First-principles data

Crystal & Space group & Method & Remark & Energy of mixing from In3GaSe3S and In3AlSe3S in the Cm structure [meV/atom] \\
\hline
In6AlGaSe6S2 & P1 & PET-MAD-S 1.6 (machine-learned potential) & doubtful: it includes the strain energy of another functional's geometry & -0.626 \\